formula, symmetry, system, functional, remark, result
Ca2BiF, P4/nmm, "(001) surface plane, t_film = 8.8 Å", r2SCAN+D3(BJ)-ATM+SOC, -, EA 2.27 eV
In2SnSe, I-42d, "(110) surface, 9.0 Å film", r²SCAN, -, mean nearest-neighbour distance 2.745 angstrom; separation of the film's two opposite outermost atomic planes 7.854 angstrom; min. internuclear distance 2.695 angstrom
AgH3NBr, P21/m, "(010) surface plane, t_film = 5.9 Å", HSE06, -, calculated minimum direct band gap 3.786 eV
NiGaSnSiO6, R3, -, PBEsol, -, density of states N(E) averaged over approximately E_F ± 0.4 eV 0.341 states/eV per atom; spin polarization near the Fermi level -64.10 %; maximum site-projected spin moment 1.348 μ_B
InPd4Sb3, Imm2, "(010) surface plane, t_film = 5.6 Å", HSE06, -, calculated band gap 0.00 eV
Ti4Mo2CoNi, I4/mmm, -, HSE06, -, density of states N(E) averaged over approximately E_F ± 0.4 eV 0.675 states/eV per atom
AuNiSb, F-43m, "neutral B interstitial, 24-atom cell, from the pure elements", WC, doubtful: it includes the strain energy of another functional's geometry, E_f 1.87 eV
YWN3, Ama2, "(010) surface plane, t_film = 14.5 Å", HSE06, -, calculated minimum direct band gap 2.860 eV